First-principles data

Ba₃Sb₂ [#167]
functional: r2SCAN+rVV10
n-type DOS effective mass: 0.28 m₀
effective DOS Nc (T = 300 K): 3.7e+18 per cm³
energy separation to the next conduction band: 0.64 eV
valence-band hole effective mass: 1.7 m₀
hole density-of-states effective mass: 5.8 m₀
hole effective density of states (Nv) at room temperature: 3.5e+20 per cm³

HoAgSe2 [I41md]
functional: DFT-r2SCAN
n-type DOS effective mass: 0.23 m₀
effective DOS Nc (T = 300 K): 2.8e+18 per cm³
energy separation to the next conduction band: 0.24 eV
valence-band hole effective mass: 0.49 m₀
hole density-of-states effective mass: 1.6 m₀
hole effective density of states (Nv) at room temperature: 5.2e+19 per cm³

K₂BaCdAs₂ [#26]
functional: r2SCAN+rVV10
n-type DOS effective mass: 0.14 m₀
effective DOS Nc (T = 300 K): 1.3e+18 per cm³
energy separation to the next conduction band: 1.12 eV
valence-band hole effective mass: 1.0 m₀
hole density-of-states effective mass: 1.6 m₀
hole effective density of states (Nv) at room temperature: 5e+19 per cm³

CeGdO₂Te [#107]
functional: DFT-r2SCAN
n-type DOS effective mass: 4.3 m₀
effective DOS Nc (T = 300 K): 2.2e+20 per cm³
energy distance to the next-lowest conduction band with the same spin orientation: 0.10 eV
valence-band hole effective mass: 25 m₀
hole density-of-states effective mass: 15 m₀
hole effective density of states (Nv) at room temperature: 1.4e+21 per cm³

SrCaZrTiO₆ [#216]
functional: DFT-r2SCAN
n-type DOS effective mass: 2.2 m₀
effective DOS Nc (T = 300 K): 8.4e+19 per cm³
energy separation to the next conduction band: 0.00 eV
valence-band hole effective mass: 1.9 m₀
hole density-of-states effective mass: 5.4 m₀
hole effective density of states (Nv) at room temperature: 3.2e+20 per cm³

Ba₂HfO₄ [#139]
functional: DFT-r2SCAN
n-type DOS effective mass: 0.56 m₀
effective DOS Nc (T = 300 K): 1.1e+19 per cm³
energy separation to the next conduction band: 0.16 eV
valence-band hole effective mass: 1.8 m₀
hole density-of-states effective mass: 5.0 m₀
hole effective density of states (Nv) at room temperature: 2.8e+20 per cm³

Sn(PF₆)F [#1]
functional: r2SCAN+rVV10
n-type DOS effective mass: 1.6 m₀
effective DOS Nc (T = 300 K): 5.2e+19 per cm³
energy separation to the next conduction band: 0.42 eV
valence-band hole effective mass: 6.3 m₀
hole density-of-states effective mass: 7.4 m₀
hole effective density of states (Nv) at room temperature: 5.1e+20 per cm³

RbVBr₃ [#194]
functional: r2SCAN+U+rVV10
n-type DOS effective mass: 10 m₀
effective DOS Nc (T = 300 K): 8.1e+20 per cm³
energy distance to the next-lowest conduction band with the same spin orientation: 0.00 eV
valence-band hole effective mass: 6.5 m₀
hole density-of-states effective mass: 11 m₀
hole effective density of states (Nv) at room temperature: 9.6e+20 per cm³

PuIClF [R3m]
functional: r2SCAN+rVV10
n-type DOS effective mass: 17 m₀
effective DOS Nc (T = 300 K): 1.8e+21 per cm³
energy distance to the next-lowest conduction band with the same spin orientation: 0.06 eV
separation between Ec↑ and Ec↓: 1.59 eV
valence-band hole effective mass: 19 m₀
hole density-of-states effective mass: 10 m₀

TlAg(SO₄)₂ [#12]
functional: DFT-r2SCAN
n-type DOS effective mass: 0.76 m₀
effective DOS Nc (T = 300 K): 1.7e+19 per cm³
energy separation to the next conduction band: 3.61 eV
valence-band hole effective mass: 5.4 m₀
hole density-of-states effective mass: 11 m₀
hole effective density of states (Nv) at room temperature: 9.3e+20 per cm³

Cs2MnFe(CN)6 [Fm-3m]
functional: DFT-r2SCAN
n-type DOS effective mass: 8.2 m₀
effective DOS Nc (T = 300 K): 5.9e+20 per cm³
energy distance to the next-lowest conduction band with the same spin orientation: 0.00 eV
separation between Ec↑ and Ec↓: 0.87 eV
valence-band hole effective mass: 8.1 m₀
hole density-of-states effective mass: 15 m₀

SrCrF5 [P212121]
functional: r2SCAN+U
n-type DOS effective mass: 27 m₀
effective DOS Nc (T = 300 K): 3.6e+21 per cm³
energy distance to the next-lowest conduction band with the same spin orientation: 0.00 eV
valence-band hole effective mass: 26 m₀
hole density-of-states effective mass: 23 m₀
hole effective density of states (Nv) at room temperature: 2.8e+21 per cm³